First-principles data

CsCl-type MgO, at 4 GPa by TPSS -> harmonic mean of the directional hole effective masses 1.119 m₀
LaLuAg2O6 [R32] by SevenNet-l3i5 (machine-learned potential) -> V/N 13.2 Å³/atom
YPt2Al [P63/mmc, hexagonal] by HSE06 hybrid DFT -> elastic stiffness c33 189.2 GPa, elastic stiffness c44 55.90 GPa, Poisson's ratio (Voigt–Reuss–Hill average) 0.350, polycrystalline longitudinal sound velocity 4.164 km/s, shear sound speed (polycrystalline) 2.001 km/s, θD from the mean sound velocity 253.0 K
YNi4InAl2 [R-3m, rhombohedral] by DFT (PBEsol) -> compression modulus 95 GPa